At the transition-state theory on ωB97M-V//r2SCAN+rVV10 level, the reaction O-H* + HfCp(OMe)3 → O-Hf(C5H5)(OMe)2* + MeOH (HfCp(OMe)3 = (cyclopentadienyl)trimethoxohafnium) at a full inhibitor layer of aniline (bound by aniline + OH* → C6H6N* + H2O; 4.2 per nm²), less one molecule per cell, on amorphous HfO2 with 6.7 OH per nm² (1.19 nm² cell, gas at 10 Pa) (remark: not checked against measurements; one patch of a glass that a learned potential made; with estimated vibrations) shows a Arrhenius activation energy of desorption of the gaseous product (250 °C) of 0.67 eV and a log10 of the rate constant of desorption of the gaseous product in s⁻¹ (250 °C) of 10.5.